Simulation summary

| Crystal | Symmetry | Case | Method | Remark | Result |
|---|---|---|---|---|---|
| Ti2BiAs | #166 | using the Zr2BiAs cell parameters | r²SCAN+rVV10 | - | electronic DOS in a window of about ±0.2 eV centered on the Fermi energy 0.774 states/eV per atom; mean carrier speed at the Fermi energy 2.405 10⁵ m/s |
| TaAu3 | #59 | - | HSE06 hybrid DFT | - | electronic DOS in a window of about ±0.2 eV centered on the Fermi energy 0.227 states/eV per atom |
| Y3Rh2Pt | #123 | - | r2SCAN meta-GGA | doubtful | electronic DOS in a window of about ±0.2 eV centered on the Fermi energy 0.403 states/eV per atom |
| AgPt4Zn3 | #139 | - | SCAN | - | electronic DOS in a window of about ±0.2 eV centered on the Fermi energy 0.258 states/eV per atom |
| Sc2Ir3Sn2 | #160 | - | DFT (PBEsol) | - | electronic DOS in a window of about ±0.2 eV centered on the Fermi energy 0.383 states/eV per atom |
| Sn2Te3 | #166 | - | rVV10 | - | electronic DOS in a window of about ±0.2 eV centered on the Fermi energy 0.505 states/eV per atom |
| AuPd2In2 | I4mm | on the lattice of AuCu2In2 | HSE06 hybrid DFT | - | electronic DOS in a window of about ±0.2 eV centered on the Fermi energy 0.308 states/eV per atom |
| Cu4AuIn | #12 | - | DFT (PBEsol) | - | electronic DOS in a window of about ±0.2 eV centered on the Fermi energy 0.300 states/eV per atom |
| Sc2Cu2Sn | P4/mbm | - | TM | doubtful: the cell isn't fully relaxed | electronic DOS in a window of about ±0.2 eV centered on the Fermi energy 0.451 states/eV per atom |
| Ir3Se2Te4 | C2/m | - | r2SCAN meta-GGA | - | electronic DOS in a window of about ±0.2 eV centered on the Fermi energy 0.175 states/eV per atom |
| TaTiCo3Cu | #160 | - | SOGGA11 | - | electronic DOS in a window of about ±0.2 eV centered on the Fermi energy 1.424 states/eV per atom |
| ZnTi4In5 | #123 | - | HSE06 hybrid DFT | - | electronic DOS in a window of about ±0.2 eV centered on the Fermi energy 0.487 states/eV per atom |
| Mn6Ga2C | #225 | - | optPBE-vdW | - | electronic DOS in a window of about ±0.2 eV centered on the Fermi energy 0.615 states/eV per atom; spin polarisation in the vicinity of the Fermi level 16.07 %; maximum site-projected spin moment 1.976 Bohr magnetons |
| Hf2TiO | #9 | - | optB86b-vdW | - | electronic DOS in a window of about ±0.2 eV centered on the Fermi energy 0.429 states/eV per atom |
| PtPdNi2SiGe3 | #6 | under uniaxial strain of -2.4% in the [001] direction, other dimensions fixed | r2SCAN meta-GGA | - | electronic DOS in a window of about ±0.2 eV centered on the Fermi energy 0.288 states/eV per atom; E_strain 6.345 meV atom⁻¹; applied uniaxial stress (σ > 0 for tension) -5.853 GPa |
| ordered TiIn0.5Al0.5 | #123 | (100)-plane biaxial strain: -1.6% | vdW-DF3-opt2 | - | electronic DOS in a window of about ±0.2 eV centered on the Fermi energy 0.837 states/eV per atom; mean carrier speed at the Fermi energy 3.030 10⁵ m/s |